Computed values

According to DFT (r2SCAN), a periodically ordered alloy containing 1 S_N per 8 N lattice sites in aluminum nitride (space group P63mc, no. 186) (wurtzite, charge-neutral Al8N7S supercell, space group P3m1) has an average lattice parameter a referred to the host unit cell of 3.183 Å, a mean cell parameter c, normalised to the host cell of 5.165 Å and a ΔV per S atom vs. the undoped host of 15.1 Å³. According to RPBE, a periodically ordered alloy containing 1 Bi_Si per 16 Si lattice sites in silicon (space group Fd-3m, no. 227) (F-43m Si15Bi simulation cell, zero net charge) has an average lattice parameter a referred to the host unit cell of 5.583 Å. According to DFT-PBEsol, an ordered alloy with Y on 1 of 8 Ga sites in GaAs (space group F-43m) (neutral Ga7YAs8 cell of symmetry F-43m) has an average lattice parameter a referred to the host unit cell of 5.775 Å.